The reaction N-Zr(C5H5)(NH2)(NMe2)* + NH3 → N-Zr(C5H5)(NH2)2* + HNMe2 (co-reactant's ligand exchange; following N-H* + ZrCp(NMe2)3 → N-Zr(C5H5)(NMe2)2* + HNMe2 and then N-Zr(C5H5)(NMe2)2* + NH3 → N-Zr(C5H5)(NH2)(NMe2)* + HNMe2; the grafted Zr is bonded to one NH of the surface) on β-Si3N4(0001) with 6.0 NH2 and 6.0 NH per nm² (1.50 nm² cell) was studied in r2SCAN+rVV10, where its final-state Zr–N bond length (new bond) equals 2.07 Å.